## TiAl3 [I4/mmm], O trapped at a vacancy of Ti, O next to 3 Al and 1 Ti, including the vacancy's formation, O taken from O2 gas, removed Ti referred to the pure element
RPBE on rescaled r2SCAN geometries results
remark: not checked against measurements
solution energy E$_{sol}$ excluding zero-point energy: -0.33 eV
dissolution energy with r2SCAN zero-point correction: -0.30 eV